PET-OMAD-S (machine-learned potential) predicts that TaWN (P3m1) has an elastic modulus C44 of 99.47 GPa, a νH of 0.369, a longitudinal sound velocity vl (polycrystalline) of 5.003 km s⁻¹, a polycrystalline transverse sound velocity of 2.281 km s⁻¹ and a Debye temperature (elastic) of 329.2 K.
SevenNet-l3i5 (machine-learned potential) predicts that YPt2Ge2 (P4/nmm, #129) (remark: doubtful: it relaxed to a cell whose proportions differ from the given one's by over 8%) has an elastic modulus C44 of 21.05 GPa, a νH of 0.426, a longitudinal sound velocity vl (polycrystalline) of 3.727 km s⁻¹, a polycrystalline transverse sound velocity of 1.338 km s⁻¹ and a Debye temperature (elastic) of 170.1 K.